Simulation summary

## InAuCuBi (P3m1), neutral In vacancy, 36-atom cell, from the pure elements
r2SCAN results
defect formation energy: 1.3 eV

## orthorhombic ordered Zr$_{0.5}$Ti$_{1.5}$N (Amm2), neutral titanium-on-zirconium antisite defect (TiZr), vs. pure elements, 24 atoms/cell
r²SCAN+D3(BJ)-ATM+SOC results
defect formation energy: -0.1 eV

## monoclinic Sr$_{2}$HfPtO$_{6}$ (C2/m), neutral oxygen vacancy (VO) (5-fold site), vs. pure elements, 30 atoms/cell
HSE06 results
defect formation energy: 2.8 eV

## orthorhombic Mo5RuIrAl (No. 25), neutral iridium monovacancy (VIr), 32-atom cell, μi = μi(pure element)
PBEsol results
defect formation energy: 4.0 eV

## triclinic La$_{3}$Pt$_{3}$Ge (P$\bar{1}$), neutral germanium vacancy (VGe), vs. pure elements, 28 atoms/cell
PBEsol results
defect formation energy: 1.7 eV

## tetragonal La$_{2}$Fe$_{2}$GeSi (P4mm), neutral germanium vacancy (VGe), vs. pure elements, 24 atoms/cell
vdW-DF-C09 results
remark: doubtful: it includes the strain energy of another functional's geometry
defect formation energy: 4.0 eV

## tetragonal In$_{2}$GaAlAs$_{4}$ (P$\bar{4}$m2), neutral indium vacancy (VIn), vs. pure elements, 32 atoms/cell
r²SCAN+rVV10 results
defect formation energy: 3.9 eV

## hexagonal Al$_{3}$NP$_{2}$ (P6$_{3}$mc), neutral aluminum-on-phosphorus antisite defect (AlP) (site 2 of 2), vs. pure elements, 48 atoms/cell
r²SCAN+D3(BJ) results
remark: doubtful
defect formation energy: 4.1 eV

## hexagonal KZnSb (P$\bar{6}$m2), neutral potassium vacancy (VK), vs. pure elements, 24 atoms/cell
r²SCAN+rVV10 results
remark: doubtful
defect formation energy: 2.3 eV

## tetragonal TaPd$_{6}$Bi (P4/mmm), neutral tantalum vacancy (VTa), vs. pure elements, 32 atoms/cell
HSE06 results
remark: doubtful: it includes the strain energy of another functional's geometry
defect formation energy: 1.7 eV

## rhombohedral Cd$_{8}$S$_{6}$SeTe (R3m), neutral cadmium vacancy (VCd) (site 7 of 8), vs. pure elements, 48 atoms/cell
r2SCAN results
defect formation energy: 4.1 eV

## tetragonal CoNi$_{6}$Sb (P4/mmm), neutral nickel-on-cobalt antisite defect (NiCo), vs. pure elements, 32 atoms/cell
PBEsol results
defect formation energy: -0.1 eV

## trigonal Zr$_{8}$Ga$_{4}$CN$_{3}$ (P$\bar{3}$m1), neutral zirconium vacancy (VZr) (site 4 of 4), vs. pure elements, 48 atoms/cell
r2SCAN results
defect formation energy: 3.5 eV

## tetragonal ZrCuGaGe (P4/nmm), neutral copper-on-zirconium antisite defect (CuZr), vs. pure elements, 32 atoms/cell
HSE06 results
remark: doubtful: it includes the strain energy of another functional's geometry
defect formation energy: 2.9 eV

## tetragonal YbGa$_{2}$Al$_{2}$ (I4/mmm), neutral nitrogen in an interstitial position ($\mathrm{N_{i}}$), vs. pure elements, 25 atoms/cell
SevenNet-0 (machine-learned potential) results
defect formation energy: -0.5 eV

## rhombohedral LaAu$_{4}$AgGa$_{2}$ (R$\bar{3}$m), neutral interstitial lanthanum ($\mathrm{La_{i}}$), vs. pure elements, 32 atoms/cell
PBEsol results
remark: doubtful
defect formation energy: 1.4 eV